First-principles data

According to the study of a defect (r²SCAN+rVV10, against HSE06's band edges), the Hᵢ defect in orthorhombic silicon diarsenide has a defect formation enthalpy at mid-gap EF under the growth conditions most favourable to the defect of 1.68 eV.
At the the study of a defect (r²SCAN, against HSE06's band edges) level, the Hᵢ defect in trigonal Ca₂MgSn₃Te₆ (#164) shows a defect formation enthalpy at mid-gap EF under the growth conditions most favourable to the defect of 1.52 eV.
At the the study of a defect (r²SCAN, against HSE06's band edges) level, the Hᵢ defect in tetragonal barium tungsten oxide shows a defect formation enthalpy at mid-gap EF under the growth conditions most favourable to the defect of 1.21 eV.
According to the study of a defect (r²SCAN+rVV10, against HSE06's band edges), the Pd_Ag defect in triclinic K₈Ag₈Mg₈HfSn₇O₃₂ (#1) has a defect formation enthalpy at mid-gap EF under the growth conditions most favourable to the defect of 1.94 eV.
At the the study of a defect (r²SCAN+rVV10, against HSE06's band edges) level, the Hᵢ defect in cubic Zn₃BeTe₄ (#215) shows a defect formation enthalpy at mid-gap EF under the growth conditions most favourable to the defect of 1.63 eV.
According to the study of a defect (r²SCAN, against HSE06's band edges), the Hᵢ defect in tetragonal CuAlTe₂ (copper aluminium ditelluride) (#115) has a defect formation enthalpy at mid-gap EF under the growth conditions most favourable to the defect of 1.52 eV.
According to the study of a defect (r²SCAN+rVV10, against HSE06's band edges, with one trapped carrier's self-interaction removed), Pb on Bi's site in La3Bi5O8I8 (P4mm) has a defect formation enthalpy at mid-gap EF under the growth conditions most favourable to the defect of 0.66 eV.
According to the study of a defect (r²SCAN, against HSE06's band edges), interstitial H in KSnBr3 (Pnma) has a defect formation enthalpy at mid-gap EF under the growth conditions most favourable to the defect of 0.90 eV.